a Ga vacancy with added 3 H near the interface of Al2O3 on GaN(0001) (0.8 Å into the GaN from interface 1, the Ga face, (0001), of GaN against Al2O3) was studied in TASK (remark: one site in one model; one charge is only metastable; includes a wider rearrangement of the stack; the same calculation in HSE06 missed its lab check), where its thermodynamic charge-state transition energy (+2/+1) from the valence band top of GaN equals -1.81 eV.
substitutional Si_Hf in the TiN(001)-electrode/a-HfO2/TiN(001)-electrode stack (3.1 Å from the electrode's outer plane at interface 1, in the amorphous HfO2, at a site bonded to 1 N + 5 O, 8.6×10¹³ per cm²) was studied in PBEsol (remark: one site in one model; the defect moves or rebonds away from this site), where its number of electrons transferred from the defect to the electrode (Bader) equals -0.09 and its qB(Si), the net Bader charge equals 3.22 e.
Within r2SCAN+rVV10, the band of the scissor of NH2 bonded to Hf (mixed with the scissor of NH2 bonded to Hf and Si; 2 modes per cell) at the reacting site after the step N-HfCl(NH2)2* + NH3 → N-Hf(NH2)3* + HCl (earlier: HfCl4 binds at N-H and loses Cl as HCl, then NH3 replaces the grafted group's Cl with NH2, releasing HCl (twice)) on β-Si3N4(0001) surface terminated with 6.0 NH2 and 6.0 NH per nm² (1.5 nm² cell) (remark: such values missed their lab check in r2SCAN+rVV10; the product may have lower forms) is found to have a harmonic vibrational frequency (intensity-weighted average) of 1536 1/cm and a ν̃_harm with H replaced by ²H of 1138 1/cm.
Within r2SCAN molecular dynamics, a recoiling S atom in WS2 (2H polytype, bonded to 3 W, 150-atom cell at 0 K, at r2SCAN+rVV10's lattice, kicked along [-1 0.04 0.96 0.42], 4° from pointing at a bonded neighbour, on a line that passes 0.2 Å from the W atom 2.4 Å ahead) is found to have a maximum displacement of the primary knock-on atom after a recoil of 6.91 eV of 1.12 Å, a maximum displacement of the primary knock-on atom after a recoil of 9.95 eV of 1.55 Å, a maximum displacement of the primary knock-on atom after a recoil of 14.3 eV of 2.29 Å, a maximum displacement of the primary knock-on atom after a recoil of 15.7 eV of 2.56 Å and a maximum displacement of the primary knock-on atom after a recoil of 17.2 eV of 6.19 Å.
An Ir dopant on a Mo site (IrMo) in cubic molybdenum silicide Mo3Si in Pm-3n (rich limits set by the pure elements or spontaneous vacancies, ignoring other compounds) was studied in PBEsol on r2SCAN geometries (remark: not checked against measurements), where its defect formation energy of dissolved Ir, Mo-rich chemical potentials, bulk Ir reference equals 0.91 eV and its defect formation energy of dissolved Ir, Si-rich chemical potentials, bulk Ir reference equals 0.42 eV.
Within r2SCAN on HSE06 geometries, a Ni dopant on a Hf site (NiHf) in zircon-type HfSiO4 (charge 0, spin 1, about C1 symmetry, nucleus: O with 1 Si at 1.63 Å, 1 Hf at 2.06 Å and 1 Ni at 2.14 Å, 2.14 Å from the atom with the most spin) (remark: the sign means little, as η is near 1) is found to have a ¹⁷O quadrupolar coupling constant CQ of 3.23 MHz.
An In atom (in C5H8InO3; bonded to 3 O, and to 3 O of the surface) of the adsorbed product of the step O-In(acac)2* + H2O → O-In(OH)(acac)* + Hacac (earlier: In(acac)3 binds at O-H and loses acac as Hacac) on amorphous InGaZnO4 bearing 6.9 OH groups per square nanometer (coverage 0.86 per nm²) was studied in HSE06 ΔSCF on r2SCAN+rVV10 geometries (remark: its lab check passed, but had no case like this; one small patch, and a learned potential made the glass; the surface is metastable, as it has a lower form; the product may have lower forms), where its In 3d5/2 core-level shift with respect to the substrate line equals 0.22 eV.
The removal of one surface atom as Co(g) on CoSi2(111) with an Si-Co-Si surface trilayer, originally bare, with an adsorbed O density of 0.9 atoms nm⁻² (1.10 nm² cell) was studied in r2SCAN+rVV10 (remark: not checked against measurements; an upper bound), where its removal energy at the easiest site found, with any ligands taken from the surface equals 5.56 eV.
Within r2SCAN, an O atom (bonded to 2 Ga and 1 Zn; 3.69 Å from the defect) at an O vacancy holding two H (charge +2; as one H on metal and a hydroxyl; the missing O was bonded to 3 Ga; nearest metals Ga at 1.8 Å, Ga at 1.8 Å, Ga at 2.5 Å, Ga at 3.3 Å and Ga at 3.4 Å) in a-GaZnO (Ga:Zn = 5:1) (remark: such values missed their lab check; a learned potential made the glass) is found to have a ¹⁷O QCC (C_Q) of 5.23 MHz and an asymmetry ηQ of the quadrupole coupling tensor of 0.53.
Within DD-RSH-CAM, Er on Zn's site in ZnTe in F-43m (remark: the carriers may be the host's own; spin-orbit coupling matters here, and is left out; this method missed its lab check; 4f levels left out) is found to have a (−1/+1) defect level above the top of the valence band of 2.34 eV and a (−1/+1) defect level below the bottom of the conduction band of 0.47 eV.
The reaction Ti(OiPr)4* + 4 H* (on O) → Ti vacancy holding 4 H + Ti(OiPr)4(g) at a top Ti atom (originally bonded to 5 O) on bare rutile TiO2(110) (1.15 nm² cell) was studied in HSE06-D3(BJ)//r2SCAN+rVV10 (remark: not checked against measurements; a state may be metastable; crowded by its periodic images; sensitive to the slab's thickness), where its desorption energy of the etching product equals 2.67 eV.
an isolated slab with 6 metal-atom layers built from bulk P42/nmc HfO2 in the (110) orientation (indexed on a 3.6 × 3.6 × 5.2 Å cell, with 2 NH3 taken up on each face per 26 Å² cell) was studied in r2SCAN on r2SCAN+rVV10 geometries (remark: not checked against measurements; it may have no barrier to the lower form; the bare film was held to its symmetry; only metastable), where its integral adsorption energy per NH3, starting from the uncovered film (negative for exothermic uptake) equals -0.828 eV.
A Sn dopant on a Ga site neighboring a vacant Ga site (SnGa–VGa) in gallium nitride GaN (in its lowest form at each charge) was studied in r2SCAN (remark: not checked against measurements), where its lowest diagonal component of the elastic dipole tensor in its principal axes, for charge state -1 and a Fermi level at the valence band edge (positive if it swells the crystal) equals 7.3 eV, its middle principal elastic dipole moment at charge -1, Fermi level at VBM (sign convention: positive expands the crystal) equals 9.1 eV and its largest principal value of the elastic dipole tensor in charge state -1 with the Fermi level at the VBM (positive for lattice expansion) equals 11.8 eV.
The reaction O(surface) + 2 HF(g) → 2 F(surface) + H2O(g) on rearranged form of fluorinated hexagonal La2O3(0001), with F, after replacing 0.8 O per nm² by 2 F each (1.20 nm² cell) was studied in RPBE//r2SCAN+rVV10 (remark: not checked against measurements), where its ΔEr averaged over coverage from 0 to this value equals -1.08 eV.
atomic Cl on the Al-terminated Al3Ti(110) surface (1.4 Cl atoms/nm², most stable site) was studied in BEEF-vdW on rescaled rev-vdW-DF2 geometries (remark: the same calculation in rev-vdW-DF2 missed its lab check on pure metals), where its E_ads (Cl, ref. HCl − ½ H2 gas), negative if exothermic equals -1.31 eV.
Within ωB97M-V//ωB97X-D3(BJ), the gas-phase dissociative electron attachment e⁻ + TeCl(NEt2) → Te(NEt2)⁻ + Cl (remark: not checked against measurements) is found to have a thermodynamic energy threshold E_thr at 0 K of 1.08 eV.